[DFT (PBEsol)] TaNi (P4/nmm, No. 129), compare: mixture: V0 (PBEsol) = 14.07 Å³/atom, PBEsol formation enthalpy ΔHf at 0 K = -0.259 eV/atom
[DFT (PBEsol)] La₃Cr₂N₆ (I4/mmm, No. 139), compare: mixture: V0 (PBEsol) = 13.02 Å³/atom, PBEsol formation enthalpy ΔHf at 0 K = -1.170 eV/atom, highest PBEsol on-site magnetic moment = 0.56 Bohr magnetons
[DFT (PBEsol)] MgVOsIr (F4̄3m, No. 216), compare: mixture: V0 (PBEsol) = 13.76 Å³/atom, PBEsol formation enthalpy ΔHf at 0 K = -0.239 eV/atom
[DFT (PBEsol)] BaNiGeO (P4/nmm, No. 129), compare: mixture: V0 (PBEsol) = 17.39 Å³/atom, PBEsol formation enthalpy ΔHf at 0 K = -1.421 eV/atom, highest PBEsol on-site magnetic moment = 0.00 Bohr magnetons